| Crystal | Space group | System | Functional | Result |
|---|---|---|---|---|
| Mo$_{2}$VO$_{6}$ | P4$_{2}$/mnm, tetragonal | - | r2SCAN+rVV10 | energy of formation -2.31 eV per atom |
| TiZn$_{12}$Ge$_{5}$O$_{24}$(1-10) slab | P1, triclinic | - | DFT-r2SCAN | surface energy 1.10 J/m² |
| Be2C | Fm-3m | (111) surface | DFT-r2SCAN | ionization potential 3.49 eV |
| Mg2ZnS3 | Fdd2 | - | G0W0 with spin-orbit coupling | computed band gap 4.83 eV |
| Ca3Fe2Re2O12 | P1 | - | DFT-r2SCAN | density 5.95 g/cm³; energy above competing phases 26 meV/atom; cohesive energy 5.69 eV/atom; states at Fermi level 0.19 per eV per atom |
| InAsSe$_{3}$ | R3m, rhombohedral | - | r2SCAN+rVV10 | net moment 0.00 μB per atom |
| InSc$_{2}$S | R-3m, rhombohedral | - | DFT-r2SCAN | density 4.71 g/cm³; energy above competing phases 23 meV/atom; cohesive energy 4.67 eV/atom; states at Fermi level 0.50 per eV per atom |
| CdCu$_{2}$GeTe$_{3}$S | Cm, monoclinic | - | DFT-r2SCAN | energy of formation -0.28 eV per atom |
| Tc$_{2}$Lu | P6$_{3}$/mmc, hexagonal | - | r2SCAN+rVV10 | density 11.76 g/cm³; energy above competing phases -143 meV/atom; cohesive energy 6.24 eV/atom; states at Fermi level 1.08 per eV per atom |
| Hg$_{3}$MgTe$_{4}$ | P-43m, cubic | H in an interstitial position (H$_{\mathrm{i}}$) | r2SCAN+rVV10 | volume that one added H atom takes up 24.9 Å³; change of the cell's net moment with one H atom added 0.00 μB |
| AlNiCa$_{2}$O$_{5}$ | Ima2, orthorhombic | - | DFT-r2SCAN | net moment 0.11 μB per atom |
| GaY$_{3}$O$_{6}$ | Cmc2$_{1}$, orthorhombic | element: O | r2SCAN, initial state alone | mean initial-state estimate of the O 1s binding energy 526.17 eV; range of the initial-state estimates of O 1s over the sites 0.86 eV |